First-principles data

Bi3S4 (R-3m) by DFT-r2SCAN → density of states N(E) averaged over approximately EF ± 0.2 eV 0.333 states/eV per atom
ZnPdYGe2 (I-4m2) by DFT (LDA) → density of states N(E) averaged over approximately EF ± 0.4 eV 0.230 states/eV per atom
BiLa6As3Te2 (P-1), neutral point defect Te_As (site 2 of 2), 36-atom cell by DFT-r2SCAN → density of states N(E) averaged over approximately EF ± 0.4 eV 0.398 states/eV per atom
Zn4Ag4Li (I4/mmm) by r²SCAN+SOC → average volume per atom 15 Å³/atom
Ir7Nb (Fm-3m), neutral point defect C_i, 32-atom cell, Ir-rich by DFT-HSE06 (remark: doubtful: it includes the strain energy of another functional's geometry) → defect formation enthalpy ΔHf 1.8 eV
CdBa2 (I4/mmm), (110) surface plane, 11.9 Å film by HISS → calculated band gap Eg 0.0 eV
Au2K3CsSb2 (Pm), neutral point defect V_Au, 32-atom cell by DFT-r2SCAN → average outward relaxation of the first-neighbor shell around the defect -0.037 angstrom, largest displacement magnitude among host-lattice atoms 0.155 angstrom
InNi2CoSb (P-6m2), neutral point defect In_i, 30-atom cell, from the pure elements by SCAN (remark: doubtful: it includes the strain energy of another functional's geometry) → defect formation enthalpy ΔHf 0.1 eV
ZnPtBa (P6_3/mmc), point defect La_Ba, 1 in 8 by DFT-HSE06 (remark: doubtful) → density of states N(E) averaged over approximately EF ± 0.4 eV 0.383 states/eV per atom
D019 Co3Mo (P6_3/mmc), point defect Zn_Co, 1 in 18 by DFT-r2SCAN (remark: doubtful) → density of states N(E) averaged over approximately EF ± 0.4 eV 0.775 states/eV per atom, spin polarization ratio near the Fermi energy 5.50 %, total magnetic moment per cell 7.478 Bohr magnetons, highest spin magnetic moment among all atomic sites 1.087 Bohr magnetons
Mn2SrSb2 (P-3m1) by DFT-PBEsol → calculated HOMO-LUMO energy gap ΔEHL 0.000 eV
Mo2CrCN2 (P-6m2), (11-20) surface plane, 8.5 Å film by mBEEF → density of states N(E) averaged over approximately EF ± 0.2 eV 0.470 states/eV per atom
Ga4InAs5 (I-4m2) by DFT-HSE06 → ΔEf -0.4 eV atom⁻¹
Sn3BaO4 (P-62c), point defect Bi_Sn, 1 in 12 by DFT (LDA) (remark: doubtful: it includes the strain energy of another functional's geometry) → substitution energy E_sub 1.9 eV
MoP2 (Cmc21), N substituting for P (5-fold site), 1 in 24 by DFT-r2SCAN → substitution energy E_sub 1.9 eV
Zn3MgSe2S2 (Cmm2) by DFT-r2SCAN → average volume per atom 22 Å³/atom